DFT results

Crystal; Functional; VBO (film − the substrate) [eV]; CBO (film − the substrate) [eV]
SnS₂(0001) [P-3m1] deposited on WS₂(0001) [P6₃/mmc]; r2SCAN+rVV10 with HSE06 band edges; -1.82; -1.04
ZnSiAs₂(110) [I-42d] deposited on GaAs(110) [F-43m]; r2SCAN+rVV10 with HSE06 band edges; -0.164; 0.224
CdTe(110) [F-43m] deposited on Bi₂S₃(100) [Pnma]; r2SCAN+rVV10 with HSE06 band edges; 0.806; 0.471
SrSnO₃(001) [Pnma] deposited on Pb₂O₃(100) [P2₁/c]; r2SCAN+rVV10 with HSE06 band edges; -1.78; -0.193
Si₃N₄(0001) [P6₃/m] deposited on Bi₂Te₃(0001) [R-3m]; r2SCAN+rVV10 with HSE06 band edges; 0.227; 5.76
MgF₂(101) [P4₂/mnm] deposited on MgB₉N(0001) [R-3m]; r2SCAN+rVV10 with HSE06 band edges; -5.17; 2.11
BaI₂(101) [Pnma] deposited on InTaO₄(010) [P2/c]; r2SCAN+rVV10 with HSE06 band edges; 1.10; -0.367
I41/a CaZnF4(001) on Cm AlGa3N4(010) [wurtzite (11-20)]; r2SCAN+rVV10 with HSE06 band edges; -3.34; 0.749
GaN(11-20) [P6₃mc] deposited on Sb₂S₃(100) [Pnma]; r2SCAN+rVV10 with HSE06 band edges; -0.994; 0.421
Al₂O₃(01-12) [R-3c] deposited on RbBr(110) [Fm-3m]; r2SCAN+rVV10 with HSE06 band edges; -0.757; 2.08
P4/nmm Bi2OS2(001) on Pnnm CaCl2(010); r2SCAN+rVV10 with HSE06 band edges; 2.25; -3.86
AlF₃(0001) [R-3c] deposited on Ba₃V₂O₈(0001) [R-3m], lattice match 2; r2SCAN+rVV10 with HSE06 band edges; -8.84; -3.43